First-principles data

Q: What does HSE give for a complex of La replacing Hf and W replacing Hf (LaHf–WHf) in monoclinic HfO₂ (No. 14)?
A: The Eb (energy cost of separating the pair) for La(Hf)× + W(Hf)•• → (La(Hf)-W(Hf))•• is 0.39 eV, the Eb (energy cost of separating the pair) for La(Hf)′ + W(Hf)•• → (La(Hf)-W(Hf))• is 0.73 eV, the Eb (energy cost of separating the pair) for La(Hf)′ + W(Hf)• → (La(Hf)-W(Hf))× is 0.42 eV, the Eb (energy cost of separating the pair) for La(Hf)′ + W(Hf)× → (La(Hf)-W(Hf))′ is 0.16 eV and the Eb (energy cost of separating the pair) for La(Hf)′ + W(Hf)′ → (La(Hf)-W(Hf))′′ is 0.03 eV.